Simulation summary

| compound | space group | case | functional | remark | result |
|---|---|---|---|---|---|
| cubic Mo3Si (trimolybdenum silicide) | Pm-3n, cubic | Re dissolved, chemical potentials bounded by the elemental phases or spontaneous vacancy formation, competing compounds not considered | RPBE on r²SCAN geometries | not checked against measurements | activation energy for interstitial diffusion at equilibrium under Mo-rich conditions, referenced to the most stable site 7.83 eV; activation energy for interstitial diffusion at equilibrium under Si-rich conditions, referenced to the most stable site 8.24 eV |
| HfC | Fm-3m | dissolved Ga, rich limits set by the pure elements or spontaneous vacancies, ignoring other compounds | PBEsol on r²SCAN geometries | not checked against measurements | activation energy for interstitial diffusion at equilibrium under Hf-rich conditions, referenced to the most stable site 6.43 eV; activation energy for interstitial diffusion at equilibrium under C-rich conditions, referenced to the most stable site 5.22 eV |
| Ta4N5 | I4/m | dissolved Cr, rich limits set by the pure elements or spontaneous vacancies, ignoring other compounds | PBEsol on r²SCAN geometries | not checked against measurements; this route is in doubt | activation energy for interstitial diffusion at equilibrium under Ta-rich conditions, referenced to the most stable site 5.03 eV; activation energy for interstitial diffusion at equilibrium under N-rich conditions, referenced to the most stable site 7.11 eV |
| orthorhombic RhSi (rhodium silicide) | Pnma, orthorhombic | Al dissolved, chemical potentials bounded by the elemental phases or spontaneous vacancy formation, competing compounds not considered | r2SCAN meta-GGA | not checked against measurements | activation energy for interstitial diffusion at equilibrium under Rh-rich conditions, referenced to the most stable site 3.72 eV; activation energy for interstitial diffusion at equilibrium under Si-rich conditions, referenced to the most stable site 2.14 eV |
| V2N | P-31m | dissolved Si, rich limits set by the pure elements or spontaneous vacancies, ignoring other compounds | RPBE on r²SCAN geometries | not checked against measurements | activation energy for interstitial diffusion at equilibrium under V-rich conditions, referenced to the most stable site 3.70 eV; activation energy for interstitial diffusion at equilibrium under N-rich conditions, referenced to the most stable site 4.74 eV |
| hexagonal Ti (titanium) | P63/mmc, hexagonal | Be dissolved | r2SCAN meta-GGA | this method missed its lab check | equilibrium activation enthalpy of interstitial diffusion, with its most stable site as the zero of energy 1.88 eV |
| tetragonal Nb4N3 | I4/mmm, tetragonal | Au dissolved, chemical potentials bounded by the elemental phases or spontaneous vacancy formation, competing compounds not considered | r2SCAN meta-GGA | not checked against measurements | activation energy for interstitial diffusion at equilibrium under Nb-rich conditions, referenced to the most stable site 5.15 eV; activation energy for interstitial diffusion at equilibrium under N-rich conditions, referenced to the most stable site 6.78 eV |
| hexagonal TaN (tantalum nitride) | P-6m2, hexagonal | Mn dissolved, chemical potentials bounded by the elemental phases or spontaneous vacancy formation, competing compounds not considered | r2SCAN meta-GGA | not checked against measurements | activation energy for interstitial diffusion at equilibrium under Ta-rich conditions, referenced to the most stable site 9.79 eV; activation energy for interstitial diffusion at equilibrium under N-rich conditions, referenced to the most stable site 12.45 eV |
| Mo2C | Pbcn | dissolved Si, rich limits set by the pure elements or spontaneous vacancies, ignoring other compounds | r2SCAN meta-GGA | not checked against measurements | activation energy for interstitial diffusion at equilibrium under Mo-rich conditions, referenced to the most stable site 3.15 eV; activation energy for interstitial diffusion at equilibrium under C-rich conditions, referenced to the most stable site 3.40 eV |
| ZrN | Fm-3m | dissolved Pd, rich limits set by the pure elements or spontaneous vacancies, ignoring other compounds | optB86b-vdW on r²SCAN geometries | not checked against measurements | activation energy for interstitial diffusion at equilibrium under Zr-rich conditions, referenced to the most stable site 6.42 eV; activation energy for interstitial diffusion at equilibrium under N-rich conditions, referenced to the most stable site 7.55 eV |
| Nb2N | P-31m | dissolved Ir, rich limits set by the pure elements or spontaneous vacancies, ignoring other compounds | optB86b-vdW on r²SCAN geometries | not checked against measurements; a lower, disordered structure isn't counted; this route is in doubt | activation energy for interstitial diffusion at equilibrium under Nb-rich conditions, referenced to the most stable site 3.80 eV; activation energy for interstitial diffusion at equilibrium under N-rich conditions, referenced to the most stable site 5.37 eV |
| cubic TiC (titanium carbide) | Fm-3m, cubic | Nb dissolved, chemical potentials bounded by the elemental phases or spontaneous vacancy formation, competing compounds not considered | optB86b-vdW on r²SCAN geometries | not checked against measurements | activation energy for interstitial diffusion at equilibrium under Ti-rich conditions, referenced to the most stable site 11.47 eV; activation energy for interstitial diffusion at equilibrium under C-rich conditions, referenced to the most stable site 12.33 eV |